1. RhSe3Y4 (space group No. 65), (010) surface plane: r2SCAN r2SCAN molecular adsorption energy of N2 -1.09 eV
2. CdI2-type O2Pt: optB86b-vdW net magnetic moment μ 0.00 μB per atom